Simulation summary

bare β-Si$_{3}$N$_{4}$(0001) surface, reaction SiMe3(NMe2) → SiMe3* + NMe2* (dissociative adsorption), slab model with a 1.50 nm² lateral cell
functional: rev-vdW-DF2//r2SCAN+rVV10
remark: not checked against measurements
adsorption energy before reaction (negative if bound): -2.22 eV
reaction energy (from the separated reactants to the product): -3.01 eV

gaseous SeH(iPr), name: hydrido(isopropyl)selenium
functional: ωB97X-D3(BJ)
zero-point energy: 2.791 eV